{"formula": "GaCdCuS3", "sg": "Cm, no. 8", "case": "valence-band holes", "xc": "r2SCAN with spin–orbit coupling", "remark": "The undoped crystal's own electrons and holes change the coefficient by 10 μV/K or more up to 10¹⁸ per cm³ at 600 K and up to 10¹⁹ at 900 K, and the second set's often at heavier doping and lower temperature too. Those values, of which some even have their sign reversed, hang on the gap, and on giving electrons and holes the same relaxation time. r2SCAN usually makes a gap too narrow. HSE06 gives these bands a gap of 1.42 eV", "Seebeck coefficient at 900 K and a carrier concentration of 1e+18 cm⁻³ [uV/K]": -139, "Seebeck coefficient at 900 K and a carrier concentration of 1e+19 cm⁻³ [uV/K]": 357, "Seebeck coefficient at 900 K and a carrier concentration of 1e+20 cm⁻³ [uV/K]": 299, "Seebeck coefficient at 900 K and a carrier concentration of 1e+21 cm⁻³ [uV/K]": 116}
{"formula": "NbNaSe2", "sg": "P63/mmc, no. 194", "case": "electrons as charge carriers", "xc": "HSE06 with spin–orbit coupling", "Seebeck coefficient at 900 K and a carrier concentration of 1e+18 cm⁻³ [uV/K]": -544, "Seebeck coefficient at 900 K and a carrier concentration of 1e+19 cm⁻³ [uV/K]": -528, "Seebeck coefficient at 900 K and a carrier concentration of 1e+20 cm⁻³ [uV/K]": -334, "Seebeck coefficient at 900 K and a carrier concentration of 1e+21 cm⁻³ [uV/K]": -148}